Computed values

GGA-PBEsol predicts that the band of the C-H stretch of CH3 bonded to N (the highest in wavenumber of 3 such; 3 modes per cell) at the reacting site after the step Ti(NMe2)4 → Ti(NMe2)3* + NMe2* on Ru(0001) surface with a (2×2) overlayer of O in hcp hollows at 0.25 ML coverage (lateral cell size 1.0 nm²) (remark: the product may have lower forms) has an average length of the stretching bonds of 1.109 Å.
r²SCAN+rVV10 predicts that the band of the Ti-Cl stretch of Cl bonded to Ti (one mode per cell) at the reacting site before the step TiCl3* → TiCl2* + Cl* (earlier: TiCl4 dissociates at its bond to Cl) on bare Rh(111) (1.0 nm² cell) has an average length of the stretching bonds of 2.213 Å and a Cartesian interatomic force constant along the bond of 12.5 eV/Å².
r²SCAN+rVV10 gives the band of the Si-O stretch of OH bonded to Hf and Si (one mode per cell) at the reacting site before the step O-HfCl3* + H2O2 → O-HfCl2(OOH)* + HCl (earlier: HfCl4 binds at O-H and loses Cl as HCl) on (101)-oriented alpha-cristobalite SiO2 with 4.9 Q3 Si-OH surface sites per nm² (lateral cell size 1.6 nm²) an average length of the stretching bonds of 1.675 Å and a Cartesian interatomic force constant along the bond of 18.7 eV/Å².
rev-vdW-DF2 gives the band of the antisymmetric Ga-N stretch of N bonded to three Ga and Si (the higher in wavenumber of 2 such; one mode per cell) at the reacting site after the step SiMe3(NMe2) → SiMe3* + NMe2* on bare GaN(10-10) (lateral cell size 1.0 nm²) (remark: the product may have lower forms) an average length of the stretching bonds of 1.988 Å.
GGA-PBEsol gives the band of the O-C stretch of CH3 bonded to O (2 modes per cell) at the reacting site after the step N-H* + SiPh(OMe)3 → N-SiPh(OMe)2* + MeOH on β-phase Si3N4 (0001) surface with areal densities of 6.0 NH2/nm² and 6.0 NH/nm² (lateral cell size 1.5 nm²) (remark: the product may have lower forms) an average length of the stretching bonds of 1.420 Å.
rev-vdW-DF2 predicts that the band of the Zn-O stretch of O bonded to Ga, In and Zn (mixed with the In-O stretch of O bonded to Ga, In and Zn; skeletal bend at Ga bonded to five O; one mode per cell) at the reacting site after the step O-H* + ZnEt2 → O-ZnEt* + C2H6 on amorphous InGaZnO4 slab bearing 6.9 OH per square nanometer of surface (lateral cell size 1.2 nm²) (remark: one small patch, and a learned potential made the glass; the product may have lower forms) has an average length of the stretching bonds of 1.882 Å.
r²SCAN+rVV10 gives the band of the Si-H stretch of SiH bonded to three Si (one mode per cell) at the reacting site after the step BH3(g) → BH2* + H* (at two neighbouring top atoms (bare Si and bare Si)) on H-terminated Si(111) (apart from the reaction site) (lateral cell size 1.2 nm²) (remark: the product may have lower forms) an average length of the stretching bonds of 1.494 Å and a Cartesian interatomic force constant along the bond of 15.9 eV/Å².
r²SCAN+rVV10 predicts that the band of the C-H stretch of CH3 bonded to Ga and Mo (the higher in wavenumber of 2 such; one mode per cell) at the reacting site after the step GaMe3 → GaMe2* + Me* on clean Mo(110) surface (lateral cell size 1.1 nm²) (remark: the product may have lower forms) has an average length of the stretching bonds of 1.094 Å and a Cartesian interatomic force constant along the bond of 30.3 eV/Å².
GGA-PBEsol predicts that the band of the O-H stretch of hydrogen-bonded OH bonded to two Hf (one mode per cell) at the reacting site before the step O-H* + InMe3 → O-InMe2* + CH4 on hydroxylated m-HfO2(-111) with 2.3 terminal and 2.3 bridging OH groups per nm² (lateral cell size 1.3 nm²) has an average length of the stretching bonds of 1.030 Å.
r²SCAN+rVV10 predicts that the band of the antisymmetric C-H stretch of CH3 bonded to N (the 2nd highest in wavenumber of 3 such; 8 modes per cell) at the reacting site after the step Hf(NMe2)4 → Hf(NMe2)3* + NMe2* on bare Ir(111) (1.0 nm² cell) (remark: the product may have lower forms) has an average length of the stretching bonds of 1.097 Å and a Cartesian interatomic force constant along the bond of 28.5 eV/Å².
GGA-PBEsol predicts that the band of the antisymmetric C-H stretch of CH3 bonded to Si (the lower in wavenumber of 2 such; 2 modes per cell) at the reacting site after the step O-H* + O-SiMe2(NMe2)* → (O)2SiMe2* + HNMe2 (earlier: SiMe2(NMe2)2 binds at O-H and loses NMe2 as HNMe2) on surface-hydroxylated α-Al2O3(0001) with bridge-bonded OH at an areal density of 15.3 nm⁻² (lateral cell size 1.4 nm²) (remark: the product may have lower forms) has an average length of the stretching bonds of 1.105 Å.
r²SCAN+rVV10 gives the band of the O-H stretch of OH bonded to Ga (4 modes per cell) at the reacting site before the step O-H* + SiMe3(NMe2) → O-SiMe3* + HNMe2 on GaAs(110), with one OH on each top Ga and one H on each top As (1.4 nm² cell) an average length of the stretching bonds of 0.964 Å and a Cartesian interatomic force constant along the bond of 49.4 eV/Å².
rev-vdW-DF2 predicts that the band of the symmetric Si-C stretch of CH3 bonded to Si (one mode per cell) at the reacting site after the step O-H* + SiMe3(NMe2) → O-SiMe3* + HNMe2 on La2O3(0001) (hexagonal, hydroxylated, 10.0 OH/nm²) (lateral cell size 1.2 nm²) (remark: one of several forms of this termination; the product may have lower forms) has an average length of the stretching bonds of 1.890 Å.
rev-vdW-DF2 predicts that the band of the symmetric W-C stretch of C bonded to O, Ru and three W (mixed with the Ru-C stretch of C bonded to O, Ru and three W; one mode per cell) at the reacting site after the step Ru(dmbd)(CO)3 → Ru(dmbd)(CO)2* + CO* (dmbd = 2,3-dimethylbutadiene) on clean W(110) surface (lateral cell size 1.1 nm²) (remark: the product may have lower forms) has an average length of the stretching bonds of 2.173 Å.
GGA-PBEsol gives the band of the antisymmetric Al-N stretch of NH bonded to three Al (9 modes per cell) on AlN(10-10) surface with each top-layer Al capped by one OH and each top-layer N by one H (lateral cell size 0.9 nm²) an average length of the stretching bonds of 1.893 Å.